Calculated properties

GaSnSbO6 (space group Pnc2) by r²SCAN -> E_form -1.81 eV per atom